Computed values

An O atom (bonded to 1 In, 1 Ga and 1 Zn; 3.51 Å from the defect) at an O vacancy holding one H (charge -1; as H on metal; the missing O was bonded to 2 Ga and 1 Zn; nearest metals Ga at 1.9 Å, Zn at 2.1 Å, Ga at 2.7 Å, Ga at 3.1 Å and Zn at 3.4 Å) in a-InGaZnO4 was studied in LAK on r2SCAN geometries (remark: such values missed their lab check; a learned potential made the glass; it may ionize in a larger cell; metals trap two of the electrons, and in HSE06 such forms are almost never as stable as charge +1), where its ¹⁷O QCC (C_Q) equals 4.79 MHz.